Computed values

Formula	Space group	Functional	Largest site-resolved magnetic moment [μ_B]	net magnetization [T]	FM stabilisation energy against the most favourable competing order [meV per magnetic atom]
calcium chromium vanadium oxide Ca2CrVO6	P21/c, #14	r2SCANh	2.30	0.00	-33